DFT results

Compound, Case, Functional, Remark, "Coverage-induced shift of the transition-state energy from its clean-surface value, both relative to the gas phase [eV]"
Ru(acac)2(CO)2* → Ru(acac)(CO)2* + acac* (acac = acetylacetonate) on Ru(10-15) with a preadsorbed NH layer of 5.9 per nm², "1.69 nm² cell, acac: acetylacetonate", rev-vdW-DF2, "this method missed its lab check on clean surfaces' barriers; the layer rearranges into a higher form than its reference, and a lower one may exist; the search may have missed a lower arrangement of the layer; the clean surface was searched harder than the layer; DFT didn't follow the whole path; the clean surface's value is doubtful; it binds differently on the clean surface", 2.80
RhCl(CO)2(ad) → Rh(CO)2(ad) + Cl(ad) on Al/Rh-terminated RhAl(110) precovered with C2H5 at 4.0 × 10¹⁴ cm⁻², 1.01 nm² cell, rev-vdW-DF2, this method missed its lab check on clean surfaces' barriers; the clean surface's value is doubtful, 0.26
HCOOH* → COOH* + H* on Ir(211) precovered with 9.1 CO/nm², 1.09 nm² cell, RPBE//rev-vdW-DF2, the clean surface's value is doubtful, 1.71
the reaction (CH3)2NNH2* → CH3N(CH2)NH2* + H* on Rh(111) precovered with 1.9 (Cp) per nm², 1.57 nm² cell, r2SCAN+rVV10//rev-vdW-DF2, the same calculation in rev-vdW-DF2 missed its lab check on clean surfaces' barriers; the slab's lower magnetic state isn't used; the clean surface's cell may differ in width, 0.54
reaction Cu(acac)2* + H* → Cu(acac)* + Hacac* on Al-terminated θ-CuAl2(001) precovered with 16.4 H per nm², "1.83 nm² cell, Hacac: acetylacetone (enol), acac: acetylacetonate", RPBE//rev-vdW-DF2, "the surface itself rearranges; the layer rearranges into a higher form than its reference, and a lower one may exist; may include a further rebuilding of the surface; the clean surface was searched harder than the layer; only an estimate, as no saddle converged; it binds differently on the clean surface; the clean surface's cell may differ in width; further bonds break past the saddle", 0.93
"MoO2Br2(ads) → MoO2Br(ads) + Br(ads) on Mo3Si(110) (Si termination, O precoverage 11.8 nm⁻²)", 1.35 nm² cell, r2SCAN+rVV10//rev-vdW-DF2, "the same calculation in rev-vdW-DF2 missed its lab check on clean surfaces' barriers; the layer has a lower arrangement that the search missed; the saddle has no imaginary mode on a rigid slab; the surface itself rearranges; the layer rearranges into a higher form than its reference, and a lower one may exist", 0.62
dissociation of adsorbed Ti(C6H6)2 into adsorbed Ti(C6H6) and C6H6 on the Si-terminated (111) surface of C54 TiSi2 carrying 8.8 Cl atoms per nm², 1.82 nm² cell, optB88-vdW//rev-vdW-DF2, "the same calculation in rev-vdW-DF2 missed its lab check on clean surfaces' barriers; the layer has a lower arrangement that the search missed; the barrier may be far too high, as the path may not begin at the reactant's lowest pose; the surface itself rearranges; the layer rearranges into a higher form than its reference, and a lower one may exist; may include a further rebuilding of the surface; DFT didn't follow the whole path; it binds differently on the clean surface; the clean surface's value is doubtful", -1.05
reaction Al(C2H5)3* → Al(C2H5)2* + C2H5* on Al/Sc-terminated Al3Sc(111) precovered with 6.9 Cl per nm², 1.16 nm² cell, r2SCAN+rVV10//rev-vdW-DF2, "the same calculation in rev-vdW-DF2 missed its lab check on clean surfaces' barriers; the layer rearranges into a higher form than its reference, and a lower one may exist; it binds differently on the clean surface", 0.75